First-principles data

r2SCAN predicts that Er2Mg2Ru [I4/mmm] has a r2SCAN electron-phonon resistivity at room temperature in the lowest-resistivity direction, including any SOC correction of 9.14 μΩ·cm. r2SCAN predicts that LaTiN2 [R-3m] (spin-orbit: if heavy) has a r2SCAN electron-phonon resistivity at room temperature in the lowest-resistivity direction, including any SOC correction of 30.81 μΩ·cm, a ρ_max/ρ_min over directions (r2SCAN, SOC-corrected where applicable) of 1.09, a r2SCAN Ziman electron-phonon resistivity at 77 K, SOC-corrected where applicable of 4.08 μΩ·cm, a temperature coefficient of the phonon-limited resistivity at room temperature (r2SCAN, with any spin-orbit correction) of 0.404 % per K, a τ_Drude (300 K, r2SCAN, SOC-corrected where applicable) of 5.7 fs and a Drude plasma energy at the r2SCAN level, with any correction for the spin-orbit interaction of 5.20 eV.